Ru(0001), with a quarter layer of O in hcp hollows (2×2), surface Ru atom (bonded to H, O and 9 Ru; 1.1 Å below the adsorbate-free surface's top heavy atom; one of 3 alike) beside reacted SiH(NMe2)3 (split into C6H18N3Si (on O) and H (on Ru)), coverage 0.99 per nm² | r2SCAN on r2SCAN+rVV10 geometries (remark: other products may be lower) | atoms-in-molecules (AIM) charge on Ru in the ground state 0.28 e | final-state Bader charge of Ru, including the core-hole charge -0.04 e | spread of the Ru 3d5/2 initial-state shifts across like atoms (highest minus lowest) 0.21 eV